DFT results

| compound | space group | system | theory | remark | mean electronic relative permittivity | long-wavelength refractive index (mean over directions) | experiment |
|---|---|---|---|---|---|---|---|
| corundum-type indium(III) oxide | R-3c, #167 | - | PBE | doubtful | 5.309 | 2.304 | In2O3 (Ia-3): electronic permittivity 4.5; In2O3 (cubic, Tl2O3 type, Ia-3): refractive index 2.08 (at 589.3 nm) |
| InGa<sub>3</sub>N<sub>4</sub> | Pm, #6 | -2% uniaxial strain along [010] | PBE | doubtful | 7.593 | 2.756 | - |